Computed values

1. Sr₃V₂O₃S₄ (P6₃, No. 173): r2SCAN (remark: without LO-TO splitting) highest phonon wavenumber at q = 0 (without LO–TO splitting) 851 1/cm
2. Ca6RuO8 (Fm-3m): r2SCAN (remark: without LO-TO splitting) highest phonon wavenumber at q = 0 (without LO–TO splitting) 567 1/cm